compound	symmetry	case	theory	WF [eV]
Fe5Co2	R-3m	(10-14) surface plane	r²SCAN	4.12
Cr3Si-type Nb3Al	-	(110) surface plane	GGA-PBEsol	4.11
Mn2Be	I4/mcm	(312) surface plane	r²SCAN	4.29
monoclinic RhBi2	-	(001) surface plane	r2SCAN+rVV10	4.37
LaRh4Si4	I4/m	(100) surface plane	r²SCAN	3.26
Ta3O	R-3c	(02-21) surface plane	r²SCAN	3.85
InSn2Sb	Pmmn	(101) surface plane	r2SCAN+rVV10	4.32
Co2RuBe3	C2/m	(101) surface plane	r²SCAN	4.73
hexagonal Cr5Si3	-	(11-22) surface plane	r²SCAN	4.37
NbMnAs	Pnma	(112) surface plane	r²SCAN	4.15
C14 Laves phase NbFe2	-	(10-12) surface plane	r²SCAN	3.98
BiZr2O2	I4/mmm	(102) surface plane	r²SCAN	3.63